Zr at the bcc Mo Σ13 (431)[-111] symmetric tilt boundary, substituting for Mo 2.9 Å from the boundary plane, one solute atom per 1.01 nm² / r2SCAN meta-GGA (remark: this method missed its lab check) / segregation energy from a substitutional site in bulk Mo (negative if bound) 0.13 eV
4H-SiC [P63mc], Mg on Si's site next to Mg on Si's site, on the hexagonal site of Si and the quasi-cubic site of Si, net spin 2 μB at charge 0 and 3 μB at charge -1, in a metastable form at charge 0 / HSE06 hybrid DFT (remark: may be a broken-symmetry spin state; the spin is unsure; such values missed their lab check) / relaxation energy (charge 0, from the geometry of charge -1) 0.26 eV / Huang Rhys factor (charge 0, from the geometry of charge -1) 3.9 / effective phonon energy (charge 0, along the 0/-1 configuration coordinate) 53 meV / relaxation energy (charge -1, from the geometry of charge 0) 0.28 eV / Huang Rhys factor (charge -1, from the geometry of charge 0) 4.2 / effective phonon energy (charge -1, along the 0/-1 configuration coordinate) 57 meV